Computed values

formula & method & nearest surface Mo distance from adsorbate Si [Å] & nearest surface Mo distance from adsorbate H [Å] & F–Si bond distance in the adsorbate [Å] & Si–H bond distance in the adsorbate [Å] \\
\hline
SiH₂F/Mo(321) & rev-vdW-DF2 & 2.52 & 1.86 & 1.64 & 1.69 \\